First-principles data

[HSE06 hybrid DFT] indium substituting for silicon near the interface of amorphous SiO2 on amorphous InGaZnO4, z = 0.9 Å into a-SiO2 (z = 0 at interface 2), bonding neighbors: 4 O (remark: one site in one model): integrated spin density in charge state -1 = 0.00 Bohr magnetons, nearest-neighbour distance of the In atom (In–O), q = -1 = 2.011 Å, IAO charge of the In atom, charge state -1 = 1.31 e
[r²SCAN with half a core hole] In-Ga-Zn oxide (amorphous, 2:2:1 metal atomic ratio), O atom (neighbours Zn at 1.99 Å (which has 4 O), In at 2.12 Å (5 O), In at 2.21 Å (5 O), In at 2.25 Å (6 O)), quenched, defect-free, sample ID 5, 1 eV broadening applied, energy calibrant: measured ZnO peak (remark: such values missed their lab check; a learned potential made the glass): rising-edge energy at 0.25 Mb in the O K-edge absorption spectrum = 531.78 eV, O K-edge XAS centroid (528–548 eV) = 538.30 eV, 1st peak energy in O K-XANES (of 3 peaks) = 534.3 eV, position of the 2nd of 3 oxygen K-edge absorption peaks = 536.9 eV, O K-edge XANES peak position (peak 3 of 3) = 539.8 eV
[r2SCAN meta-GGA] Mg solute at the (10-13)[1-210] symmetrical tilt grain boundary in hcp Ru, Ru substitutional site, 3.6 Å off the boundary plane, 1 solute/0.67 nm² (remark: this method missed its lab check): impurity segregation energy with respect to the substitutional position in bulk Ru (negative = attractive) = -0.08 eV
[r2SCAN meta-GGA] molybdenum (Im-3m), ordered substitutional alloy with Ga occupying 1/16 of the Mo sites, Mo15Ga (Pm-3m), neutral cell, [100] uniaxial tension with lateral and shear stresses relaxed: ε_trans (⊥ load, ⊥ [010]) at ε_axial = +1% = -0.3 %, ε_trans (⊥ load, ⊥ [010]) at ε_axial = +2.5% = -0.7 %, ε_trans (⊥ load, ⊥ [010]) at ε_axial = +5% = -1.3 %, ε_trans (⊥ load, ⊥ [010]) at ε_axial = +7.5% = -2.0 %, ε_trans (⊥ load, ⊥ [010]) at ε_axial = +10% = -2.8 %, ε_trans (⊥ load, ⊥ [010]) at ε_axial = +12.5% = -3.6 %
[PBEsol on HSE06 geometries] β-silicon nitride, substitutional technetium impurity at the silicon site (TcSi), charge 0, spin 1/2, about Cs symmetry, nucleus: Si with 4 N at 1.71 to 1.75 Å, 3.01 Å from the atom with the most spin, mean of 2 alike (remark: the isotropic part lacks core polarization): isotropic part of the ²⁹Si hyperfine tensor = 0.48 MHz, anisotropic HF interaction constant b for ²⁹Si (defined by A∥ = a + 2b) = -0.75 MHz
[HSE06 + one-dimensional multiphonon theory] gallium(III) nitride, missing gallium atom paired with a substitutional aluminum impurity at the gallium site (VGa–AlGa), spin magnetic moments of 3 and 2 μB in charge states 0 and -1, respectively (remark: the spin is unsure; other routes probably dominate; such values missed their lab check badly, and real capture can be far faster): direct non-radiative multiphonon capture cross-section for holes at 300 K, defect initially in charge state -1 = 1.9e-18 cm², direct non-radiative multiphonon capture cross-section for holes at 150 K, defect initially in charge state -1 = 1.7e-18 cm², direct non-radiative multiphonon capture cross-section for holes at 450 K, defect initially in charge state -1 = 3.5e-18 cm², hole capture coefficient C_p at 300 K by direct multiphonon capture, initial charge state -1 = 1.9e-11 cm³/s, thermal activation energy of σ_p near 300 K, hole capture by the defect in charge state -1 = 0.03 eV
[DFT-LDA] Ruddlesden-Popper-type Sr5Ti4O13 in which Sr is partly replaced by La and Na (1 and 1, respectively, per 2 formula units), lowest-energy arrangement found, stress-free, in C2, axes from the undistorted RP structure with a ≤ b (remark: the same calculation in r2SCAN+rVV10 missed its lab check; functionals disagree on whether it's polar; the cell is polar, so this may be a frozen ferroelectric's response; its symmetry isn't settled): soft-mode frequency (E ∥ a) = 98 cm⁻¹, soft-mode wavenumber along b = 19 cm⁻¹, soft-mode wavenumber along c = 138 cm⁻¹, Δε_soft/ε_ion along a = 0.24, fraction of the b-axis ionic permittivity due to the soft mode = 0.30, ratio of the soft-mode dielectric strength to the ionic permittivity along c = 0.17
[DD-RSH-CAM] Zn4SeS3 (P-43m), substitutional bismuth impurity at the sulfur site (BiS), alloy with ordered site occupancies (remark: this charge state isn't settled): nearest-neighbour distance d_NN of Bi (neighbour: Zn), charge 0 = 2.62 Å, Bi displacement from the ideal lattice site, charge state 0 = 0.04 Å, nearest-neighbour distance d_NN of Bi (neighbour: Zn), charge -1 = 2.55 Å, Bi displacement from the ideal lattice site, charge state -1 = 0.01 Å
[optB88-vdW//rev-vdW-DF2] reaction Ni(dmap)2* → Ni(CH3N(CH3)CH2C(CH3)O)(dmap)* + H* on Al/Ni-terminated NiAl(110) precovered with 12.2 Al per nm², 1.64 nm² cell, dmap: 1-dimethylamino-2-propoxide (remark: the same calculation in rev-vdW-DF2 missed its lab check on clean surfaces' barriers; only an estimate, as no saddle converged; further bonds break past the saddle): activation barrier relative to the adsorbed reactant = 1.50 eV, E_TS relative to the gas-phase reactant = -1.07 eV
[TASK] Mo on Al's site near the interface of amorphous Al2O3 on monolayer MoS2, 2.3 Å into the amorphous Al2O3 from interface 1, at a site bonded to 4 O (remark: one site in one model; shallow levels aren't counted; includes a wider rearrangement of the stack): equilibrium charge state at E_F = E_VBM of monolayer MoS2 = 3 e, stable charge state with the Fermi level at the conduction band minimum of monolayer MoS2 = 1 e
[r²SCAN+rVV10] 6-atom Ti cluster on CH3-terminated Si(111), with one CH3 per top-layer Si atom, minimum-energy configuration found, non-reacted with the surface (remark: this method missed its lab check; may include a change of the surface itself; includes a change of depth between the clusters; rests on an intact structure that is metastable against reacting with the surface): energy to split into supported clusters of 4 and 2 atoms = 3.23 eV
[ωB97M-V/C-PCM//B3LYP-D4] silicon nitride wet-etch step in which aqueous H3O⁺ breaks the Si-N bond of the model cluster SiF3-N(SiH3)2 by acid hydrolysis, with 4 extra explicit water molecules and 1 M etchant, via an associative route (remark: this method missed its lab check; probably too high, as the hydronium must stay beside the bond): relative Gibbs energy of the pre-reactive complex (25 °C, separated reactants as zero) = 37.9 kJ/mol, ΔG_TS1 relative to the sum of the isolated reactants (Si–O bond making, T = 25 °C) = 56.0 kJ/mol, free energy of intermediate 1 (adduct) at 25 °C with respect to the separated reactants = 58.5 kJ/mol, G_rel of the 2nd TS (2 H transfers, T = 25 °C, zero at isolated reactants) = 63.1 kJ/mol, Gibbs free energy change from the separated reactants to the second intermediate, an adduct, at 25 °C = 35.0 kJ/mol, free energy at 25 °C of the third activated complex (cleavage of the Si-N bond) with the separated reactants taken as zero = 40.6 kJ/mol
[rev-vdW-DF2] Sb_Se in a penta-PdSe2 single layer without substrate (remark: such values missed their lab check): charge-state transition level (0/+) referenced to the VBM = -0.24 eV, charge-state transition level (0/+) under the CBM = 1.63 eV, ε(+1/0) vs. vacuum = -5.83 eV, charge-state transition level (-/0) referenced to the VBM = 0.78 eV, charge-state transition level (-/0) under the CBM = 0.61 eV, ε(0/-1) vs. vacuum = -4.81 eV
[LAK on r²SCAN geometries] In-Ga-Zn oxide (amorphous, 10:1:1 metal atomic ratio), O atom (bonded to 2 In, 1 Ga and 1 Zn; to 3 In and 1 Ga without the defect; 4.00 Å from the defect) at interstitial H (charge +1; as a hydroxyl; nearest metals Zn at 2.5 Å, In at 2.7 Å, In at 2.8 Å, In at 2.8 Å and In at 3.4 Å) (remark: such values missed their lab check; a learned potential made the glass): ¹⁷O quadrupole coupling constant (C_Q) = 2.81 MHz
[r²SCAN+rVV10//rev-vdW-DF2] surface reaction HfNF2_ads → HfNF_ads + F_ads on HfN(100), Hf/N termination (remark: the same calculation in rev-vdW-DF2 missed its lab check): activation barrier relative to the adsorbed reactant = 1.15 eV
[HSE06 hybrid DFT] oxygen vacancy near the interface of germanium (001) with GeO2, z = 4.8 Å into a-GeO2 (z = 0 at interface 1), bonding neighbors: 2 Ge (remark: one site in one model; not converged with the cell's size; this method missed its lab check): U_eff = E(q+1) + E(q−1) − 2E(q) at q = +1 = 0.93 eV